| Crystal | Space group | System | Functional | ΔHf [eV/atom] | experiment |
|---|---|---|---|---|---|
| Mg16Sr3 | P6_3/mmc, No. 194 | - | r²SCAN | -0.07 | - |
| Zr8N7 | P4/mmm, No. 123 | no spin | r²SCAN | -1.82 | - |
| Zr5Ge2As2 | Cmce, No. 64 | - | r²SCAN | -1.10 | - |
| Ca2Ag3Ga | Cm | - | r²SCAN | -0.35 | - |
| AlGa3Sb4 | P-43m, No. 215 | - | r2SCAN+rVV10 | -0.21 | - |
| Y3Ni2Zn9 | Immm | - | r²SCAN | -0.37 | - |
| CdHgAsCl | Pmma, No. 51 | - | r2SCAN+rVV10 | -0.55 | - |
| ZrAl | Fm-3m | - | r²SCAN | 0.03 | ZrAl (Cmcm): formation enthalpy = -85 kJ/mol |
| Ir17FeMg36 | P4/mmm, No. 123 | no spin | r²SCAN | -0.30 | - |
| CoTe7Se8O32 | P1, No. 1 | - | r²SCAN | -0.87 | - |
| Au2Pd3Y | P6/mmm, No. 191 | - | r²SCAN | -0.55 | - |
| double perovskite NbScBa2O6 | - | - | r²SCAN | -3.42 | - |
| LiMgAsO4 | Pnma | - | HSE | -2.07 | - |
| SnHf2 | I4/mcm, No. 140 | - | r²SCAN | -0.34 | - |
| NiSi3P4 | I-42m, No. 121 | - | r²SCAN | -0.30 | - |
| Pt3La2Si | Pmm2, No. 25 | - | r²SCAN | -1.21 | - |
| LaNiZn4 | P-6m2 | - | r²SCAN | -0.35 | - |
| Ta3Te | P4/nmm | - | rev-vdW-DF2 | -0.15 | - |
| CuTiHf | P4/nmm, No. 129 | - | r²SCAN | -0.12 | - |
| CuGe64 | R-3m, No. 166 | - | GGA-PBEsol | 0.03 | - |
| GaAg4Mg3 | R-3m, No. 166 | - | r²SCAN | -0.16 | - |
| RuDy2Ge2 | C2/m, No. 12 | - | r²SCAN | -0.89 | - |
| FeSmSi | P4/nmm, No. 129 | - | r²SCAN | -0.52 | - |
| PdRb6Ge2 | R-3m, No. 166 | - | r²SCAN | -0.01 | - |